free-standing (101) slab of polar orthorhombic (Pca21) Hf0.5Zr0.5O2 with 4 cation layers, polar axis along c, alternating Hf and Zr planes, 1 OH⁻ adsorbed on the positive surface and 1 H⁺ on the negative surface per 37 Å² cell
functional: r²SCAN+rVV10
remark: not checked against measurements; sensitive to the arrangement of H; the k-mesh can miss a band edge
electron affinity (from the bulk band edge, polarization's positive face): 1.89 eV